Simulation summary

CuAlTe2 [I-42d], (110) surface, 4.2 Å film / GGA-PBE / electron affinity: 3.43 eV
Ga₄AlAs₅(112̄0) [R3m], 8.1 Å thick film / r2SCAN meta-GGA / electron affinity: 3.95 eV
CaCl₂(110) [Fm3̄m], 9.4 Å thick film / HSE06@PBE / electron affinity: 1.38 eV
Ga₂GeSiO₇(010) [Cm], 12.4 Å thick film / HSE06@PBE / electron affinity: 4.44 eV